DFT results

[RPBE] NpAu₂Cd₂(101̄) surface (No. 12): RPBE ΔE_ads(*H) = 0.29 eV, energy of adsorption of CO (GGA-RPBE) = -0.46 eV, ΔE_H* − ΔE_CO* from RPBE = 0.75 eV
[RPBE] Mg4Rh3PtGa (Amm2), (001) surface: RPBE ΔE_ads(*H) = -0.10 eV, energy of adsorption of CO (GGA-RPBE) = -0.35 eV, ΔE_H* − ΔE_CO* from RPBE = 0.25 eV
[RPBE] NiPtGa (C2/m), (310) surface: RPBE ΔE_ads(*H) = -0.50 eV, energy of adsorption of CH₃ (GGA-RPBE) = 0.83 eV, ΔE_H* − ΔE_CH₃* from RPBE = -1.33 eV
[RPBE] IrGeAs(110) surface (No. 31): RPBE ΔE_ads(*H) = -0.47 eV
[RPBE] TbNbC₂(101̄4) surface (No. 166): RPBE ΔE_ads(*H) = -0.83 eV
[RPBE] NpAl₂Si₂(112̄0) surface (No. 164): RPBE ΔE_ads(*H) = -0.54 eV, energy of adsorption of CO (GGA-RPBE) = -0.76 eV, ΔE_H* − ΔE_CO* from RPBE = 0.22 eV
[RPBE] HfNb₄Sb₃Te(101) surface (No. 8): RPBE ΔE_ads(*H) = -0.09 eV
[RPBE] ZrTcP(112̄1) surface (No. 189): RPBE ΔE_ads(*H) = -1.03 eV
[RPBE] ZrSnSb(001) surface (No. 62): RPBE ΔE_ads(*H) = 0.08 eV, energy of adsorption of CH₃ (GGA-RPBE) = 0.87 eV, ΔE_H* − ΔE_CH₃* from RPBE = -0.79 eV
[RPBE] Ni₄SiP(101̄1) surface (No. 174): RPBE ΔE_ads(*H) = -0.53 eV